* a-InGaZnO4 at a low density of 4.75 g/cm³, Zn atom (neighbours O at 1.96, 1.97, 2.02 and 2.11 Å; nearest metal Zn at 2.99 Å; 4.05 Å from the defect) at an O vacancy (charge +1; the missing O was bonded to 1 In, 1 Ga and 1 Zn; nearest metals In at 1.8 Å, Zn at 2.0 Å, Ga at 2.8 Å, In at 3.6 Å and Zn at 4.0 Å): r2SCAN (remark: a learned potential made the glass; this form is never the stable one in HSE06) s-projected atomic spin population (PAW sphere) -0.001 electrons, p spin population ρp inside the atom's PAW sphere -0.001 electrons, local d spin magnetization in the PAW sphere 0.001 electrons